DFT results

1. SiO2 on Si0.75Ge0.25(001) pseudomorphic to Si, Si dangling bond (backed by two Si and one Ge, a model of the Pb1 centre) near the interface, 1.0 Å into the Si0.75Ge0.25 from interface 1, total charge 0, reaction: Si-H + H′2 → Si-H′ + HH′: HSE (remark: one path at one site in one model; this method missed its lab check) initial-state energy relative to the isolated neutral passivated site and gas-phase H2 0.17 eV, transition-state energy relative to the isolated neutral passivated site and gas-phase H2 2.77 eV, relative energy of the final state (zero = neutral passivated site alone + H2 gas) 0.02 eV
2. W (Im-3m), C migration by the interstitial mechanism: r²SCAN + harmonic transition-state theory (remark: this method missed its lab check on diffusivities) log₁₀ D (D in m²/s) at 100 °C -28.3, log₁₀ D (D in m²/s) at 400 °C -18.6, log₁₀ D (D in m²/s) at 800 °C -14.1, Arrhenius activation energy Ea of diffusion at 400 °C 1.61 eV, base-10 logarithm of the Arrhenius prefactor for diffusion in m²/s at 400 °C -6.6
3. bare Mo(110) facet, reaction Cl* + SiMe3* → SiMe3Cl (ligand's removal by a reducing agent's fragment; following SiMe3Cl → SiMe3* + Cl*; the grafted Si is bonded to three Mo of the surface), 1.12 nm² surface cell: transition-state theory on rev-vdW-DF2//r²SCAN+rVV10 (remark: not checked against measurements; the products lie above the transition state) base-10 logarithm of the barrier-crossing rate constant in s⁻¹ at 100 °C -15.1, base-10 logarithm of the barrier-crossing rate constant in s⁻¹ at 200 °C -8.9, base-10 logarithm of the barrier-crossing rate constant in s⁻¹ at 300 °C -4.9, base-10 logarithm of the barrier-crossing rate constant in s⁻¹ at 400 °C -2.0
4. Ru (P6_3/mmc, hexagonal), free-standing (0001) nanofilm (thickness 2.99 nm), 14-layer slab at 300 K, current in the [11-20] direction: PBEsol on rescaled r²SCAN geometries (remark: not checked against measurements) G_ball/W (ΔEF = -0.2 eV) 56.5 G₀/nm, G_ball/W (ΔEF = -0.1 eV) 56.3 G₀/nm, G_ball/W (ΔEF = +0.1 eV) 59.2 G₀/nm, G_ball/W (ΔEF = +0.2 eV) 59.5 G₀/nm
5. amorphous In-Zn-O with In:Zn = 5:1, O atom (bonded to 3 In and 1 Zn; 3.06 Å from the defect) at interstitial H (charge -1; as a hydroxyl; nearest metals Zn at 2.4 Å, Zn at 2.5 Å, In at 2.7 Å, In at 2.7 Å and In at 3.5 Å): r²SCAN (remark: not checked against measurements; a learned potential made the glass; it may ionize in a larger cell; metals trap two of the electrons, and in HSE06 such forms are almost never as stable as charge +1; includes a lasting rearrangement of the glass; without the cell's charged background, about 0.2 eV higher per unit of positive charge; with the core hole its sign may differ) initial-state O 1s core-level shift (CLS) from the mean O binding energy in the defect-free film 0.17 eV, change in the atom's initial-state O 1s binding energy on introducing the defect 0.06 eV
6. otherwise adsorbate-free Si(001)-(2×1), reaction SiH2Cl* → SiH2* + Cl* (decomposition of an adsorbed fragment; the group's Cl moves to a surface Si atom that is three or more bonds from its site, and its Si atom bonds to a surface Si atom that is two bonds from its site) at the two atoms of one dimer (Si-SiH2Cl and Si-Cl), 2.36 nm² surface cell: rev-vdW-DF2//r²SCAN+rVV10 (remark: not checked against measurements; a state with two lone dangling bonds may have a lower, spin-polarized form) energy of reaction -0.35 eV
7. clean (111) facet of Cu, reaction HfCp(NMe2)3 → Hf(C5H5)(NMe2)2* + NMe2* (HfCp(NMe2)3 = (cyclopentadienyl)tris(dimethylamido)hafnium) at a full inhibitor layer of HCOOH (bound by HCOOH → CHO2* + ½ H2; 6.7 per nm²), less one molecule per cell,, 1.48 nm² supercell: r²SCAN+rVV10 (remark: not checked against measurements; the inhibitors move aside, over an unknown barrier) energy of the transition state with respect to the separated reactants -0.44 eV, transition-state energy relative to the adsorbed state 0.52 eV, transition-state energy difference between the inhibited and uninhibited surfaces (inhibited − uninhibited, each at its best site) 0.33 eV, adsorbed-product state energy with respect to the isolated reactants -1.59 eV
8. the reaction CoH(PF2)* → Co(PF2)* + H* on Al/Co-terminated CoAl(110): rev-vdW-DF2 (remark: this method missed its lab check) activation energy from the adsorbed reactant 0.15 eV
9. Pt (Fm-3m, cubic), one nitrogen atom captured by a single vacancy, N in 4-fold Pt coordination: r²SCAN (remark: run without spin, though r2SCAN would give the crystal moments; rough, from a coarse k-mesh) V_rel 4.5 Å³
10. elementary step SiCl2N(CH3)2* → SiClN(CH3)2* + Cl* at the Ni/Si-terminated (111) surface of NiSi: harmonic transition-state theory on RPBE//rev-vdW-DF2 base-10 logarithm of the forward reaction rate constant in s⁻¹ at 200 °C 1.4, base-10 logarithm of the forward reaction rate constant in s⁻¹ at 300 °C 3.3, base-10 logarithm of the forward reaction rate constant in s⁻¹ at 400 °C 4.7
11. monoclinic HfO2 (P21/c), Pb on Hf's site, net spin 1 μB at charge +1 and 0 μB at charge 0: HSE (remark: the host also self-traps holes; from an extrapolated curve; such barriers missed their lab check, and real ones can be far lower) classical barrier to hole trapping by the defect in charge state 0, from configuration-coordinate curves 0.16 eV, Marcus hole-capture barrier, q = 0 0.18 eV
12. θ-Al2O3 (C2/m), vacancy of Al next to a vacancy of O, charge -2, spin 1/2, on the Al site with 4 O at a mean 1.77 Å and the O site with 3 Al at a mean 1.83 Å, about Cs symmetry, nucleus: Al with 4 O at 1.75 to 1.81 Å, 3.29 Å from the atom with the most spin: HSE ²⁷Al quadrupolar coupling constant 6.24 MHz, quadrupolar asymmetry parameter ηQ 0.00, atomic spin population (Voronoi partitioning) 0.009 electrons, Ns↑ − Ns↓ in the atom's PAW sphere 0.003 electrons, integrated p spin density inside the atomic PAW sphere 0.003 electrons, integrated d spin density inside the atomic PAW sphere 0.001 electrons
13. the Al vacancy on Lu-terminated C15 Al2Lu(100), ideal cut, lowest-energy termination: GGA-PBEsol (remark: the same calculation in r2SCAN missed its lab check on pure metals' adatoms; its lowest form is Lu vacancy plus Lu on Al's site; this ideal face wouldn't be stable in equilibrium) migration energy barrier ΔEm for the faster of two perpendicular axes in the surface plane 1.30 eV, activation energy of diffusion, formation plus migration (along the faster of two perpendicular surface axes, stoichiometric crystal at 300 °C) 1.72 eV, migration barrier counted from the lowest metastable state on its path (along the faster of two perpendicular surface axes) 0.81 eV, E_mig along the slower of two orthogonal surface directions 2.16 eV, activation energy of diffusion, formation plus migration (along the slower of two perpendicular surface axes, stoichiometric crystal at 300 °C) 2.57 eV, migration barrier counted from the lowest metastable state on its path (along the slower of two perpendicular surface axes) 1.66 eV
14. InGaZnO4 (P2/m, monoclinic), Se_{O} center, cations ordered, energetically most favourable configuration at each charge: DD-r²SCAN (remark: its two charges lie on unlike sites or axes; not checked against measurements) ε(2+/0) − Ev 1.66 eV, linear pressure coefficient of ε(+2/0) − E_VBM -11 meV/GPa, d[EC − ε(+2/0)]/dP 34 meV/GPa
15. Si0.5Ge0.5(100)-(2×1):H (one H per dimer atom), etch step (*GeH)(*Si)2Si(OH) + H2O(g) → (*Si)2Si(OH)2 + *GeH2 (H2O breaking the Si-Ge dimer bond), initial d(Si–O) = 1.66 Å, d(Si–Si) = 2.35 and 2.36 Å, d(Si–Ge) = 2.47 Å at the reacting Si, 2.47 Å bond cleaved, 1.22 nm² supercell: r²SCAN+rVV10 (remark: not checked against measurements; one random arrangement of the alloy) pre-reaction adsorption energy (negative = favorable) -0.46 eV, ΔE_rxn from isolated reactants to product -1.03 eV
16. HN(CH3)2 adsorbed on Si/Ti-terminated Ti5Si3(0001): r²SCAN+rVV10//rev-vdW-DF2 (remark: the same calculation in rev-vdW-DF2 missed its lab check on binding energies; run without spin, with rev-vdW-DF2's change with spin added; the program warned about an electronic state) G_ads (harmonic), 10 Pa, 200 °C -0.22 eV, G_ads (harmonic), 10 Pa, 300 °C 0.03 eV, G_ads (harmonic), 10 Pa, 400 °C 0.28 eV
17. P(CH3)3* on Al-terminated θ-CuAl2(001): rev-vdW-DF2 (remark: this method missed its lab check on binding energies) G_ads (harmonic), 10 Pa, 200 °C 0.04 eV, G_ads (harmonic), 10 Pa, 300 °C 0.28 eV, G_ads (harmonic), 10 Pa, 400 °C 0.52 eV
18. 4H-SiC, O_{i}-O_{i} associate, 4H polytype, charge -1, spin 1/2, about C1 symmetry, nucleus: Si with 2 O at 1.63 to 1.75 Å and 3 C at 1.87 to 1.95 Å, 1.95 Å from the atom with the most spin: PBEsol on HSE06 geometries (remark: this charge is never the stable one) atomic spin population (Voronoi partitioning) 0.016 electrons
19. gaseous Si2H5Cl, name: chlorodisilane: ωB97M-V//ωB97X-D3(BJ) vertical IE 10.38 eV, adiabatic ionization energy (AIE) 9.55 eV, EA_adiab 0.14 eV
20. single gas-phase pair of neutral Nb and Pd atoms, head-on approach along the lowest potential curve found, at the stated c.m. energy: scalar-relativistic ωB97M-V (remark: not checked against measurements) minimum internuclear distance at a collision energy of 1 eV 1.842 Å, minimum internuclear distance at a collision energy of 3 eV 1.744 Å, minimum internuclear distance at a collision energy of 10 eV 1.573 Å, minimum internuclear distance at a collision energy of 30 eV 1.375 Å, minimum internuclear distance at a collision energy of 100 eV 1.133 Å, minimum internuclear distance at a collision energy of 300 eV 0.912 Å
21. reaction Rh(CH2CHCHCH2)(Cp)* → Rh(cyclo[CCHCHCHCH])(CH2CHCHCH2)* + H* on Rh(211): optB88-vdW//rev-vdW-DF2 (remark: the same calculation in rev-vdW-DF2 missed its lab check) activation energy from the adsorbed reactant 0.61 eV, transition-state energy relative to the gas-phase reactant -3.18 eV
22. free-standing (-111) slab of monoclinic (P21/c) ZrO2 with 6 cation layers, gadolinium doping in the outermost cation plane, 2 Gd in place of Zr plus 1 O vacancy per 44 Å², bare surfaces: r²SCAN on r²SCAN+rVV10 geometries (remark: the same calculation in r2SCAN+rVV10 missed its lab check) energy of segregation from the middle of the film (negative if exothermic) -1.028 eV per Gd
23. gaseous GeF2, name: difluorogermylene: binary-encounter-Bethe (BEB) theory on Hartree-Fock orbitals with an ωB97M-V threshold (remark: not checked against measurements) total EI cross section (100 eV) 4.64 Å², total EI cross section (200 eV) 4.08 Å², total EI cross section (500 eV) 2.61 Å², total EI cross section (1000 eV) 1.64 Å²
24. Si32P4O74 model of phosphosilicate glass with one phosphorus atom per eight silicon atoms, reaction Si-O + HCl → Si-Cl + H-O of one molecule with one Si-O bond, at one 1.63 Å bond picked for a low product, with the attacked Si bonded to 4 O, and the leaving O to 2 Si at an angle of 137° to the bond, before the molecule comes: r²SCAN+rVV10 (remark: the glass is a bond-switching model) net Bader charge of the silicon atom under attack 3.26 e, Bader charge of the leaving oxygen -1.63 e
25. RhAl (CsCl prototype), Σ3 (112)[1-10] symmetric tilt GB, N interstitial, solute concentration at the boundary of 1 atom/0.87 nm²: r²SCAN (remark: not checked against measurements) Rice-Wang change in work of separation per solute atom, solute at its most stable site on either fracture surface (negative if embrittling) -0.58 eV, change in the Griffith work of interfacial separation due to the solute (most stable site on either fracture surface) -0.11 J m⁻², free-surface segregation energy ΔE_seg^FS in RhAl, relative to the solute on an interstitial bulk site, for the most stable site on either fracture surface (negative = segregation favored) -2.65 eV
26. gaseous GaH2(NEtMe): PBE0-D3(BJ) interatomic distance between the central gallium atom and the hydrogen atom of the ligand 1.546 Å, interatomic distance between the central gallium atom and the nitrogen atom of the ligand 1.811 Å, intrinsic atomic orbital (IAO) charge of the central Ga atom 0.56 e, QTAIM charge on the central Ga 1.29 e
27. gaseous Rh(OH)3, name: trihydroxorhodium: ωB97M-V//ωB97X-D3(BJ) multiplicity of the most stable spin state 1
28. H-covered Ge(110) surface, apart from the reacting sites, reaction SiH3CH3(g) → SiH2CH3* + H* (dissociative adsorption) at two bonded surface atoms (bare Ge and bare Ge), 1.36 nm² surface cell: rev-vdW-DF2//r²SCAN+rVV10 (remark: not checked against measurements) adsorption energy prior to reaction, negative for binding -0.35 eV, energy of reaction, from isolated reactants to product -1.25 eV
29. O-covered Ir(111) (0.25 ML, fcc sites, 2×2), surface Ir atom (bonded to 9 Ir, and to Cl of the adsorbate; 1.2 Å below the adsorbate-free surface's top heavy atom; one of 3 alike) beside reacted Si2Cl6 (split into Cl2Si (on Ir and O), Cl3OSi (with O from the slab, on Ir) and Cl (on Ir)), surface concentration Γ = 0.98 nm⁻²: r²SCAN ΔSCF on r²SCAN+rVV10 geometries (remark: its lab check passed, but had no case like this; other products may be lower) Ir 4f7/2 BE (vs. EF, one-point calibration to experiment) 60.49 eV, Ir 4f7/2 BE shift from the substrate signal -0.32 eV, Ir 4f7/2 XPS shift due to initial-state effects, measured from the substrate's own peak -0.35 eV, final-state (screening) contribution to the Ir 4f7/2 binding energy shift from the substrate line 0.03 eV
30. gas-phase reaction TaCl4(NH2) → TaCl3(NH2) + Cl: ωB97M-V//PBE0-D3(BJ) BDE at 298 K 374.0 kJ mol⁻¹, reaction Gibbs free energy at 298 K and 1 bar 327 kJ mol⁻¹, reaction Gibbs free energy at 500 K and 1 bar 295 kJ mol⁻¹, reaction Gibbs free energy at 700 K and 1 bar 264 kJ mol⁻¹
31. α-quartz SiO2 (P3_221, trigonal), Al_{Si}-C_{Si} associate, charge +1, spin 1, about C1 symmetry, nucleus: O with 1 Si at 1.68 Å and 1 Al at 1.81 Å, 4.07 Å from the atom with the most spin: HSE integrated p spin density inside the atomic PAW sphere 0.578 electrons
32. TaCl2 adsorbed on the N-terminated (10-11) surface of ε-TaN: rev-vdW-DF2 (remark: this method missed its lab check) E_f [reference phases: Ta(s), HCl(g), H2(g)] -3.61 eV